At the HSE06@PBE level, orthorhombic sodium fluoborate (+0.5% biaxial strain in the (100) plane) shows a calculated band gap of 10.29 eV.
At the PET-OMat-S (machine-learned potential) level, monoclinic GePt3RuSi3 [No. 6] shows a volume of 15.3 Å³/atom.
According to r2SCAN meta-GGA, rock-salt vanadium monohydride [No. 225] has a density of states within about 0.2 eV of the Fermi level of 0.766 states/eV per atom and a mean Fermi velocity of 2.866 10⁵ m/s.
At the DFT-LDA level, orthorhombic Ti3MoAl8 intermetallic [No. 38] (remark: doubtful: it includes the strain energy of another functional's geometry) shows an energy of formation of -0.38 eV/atom.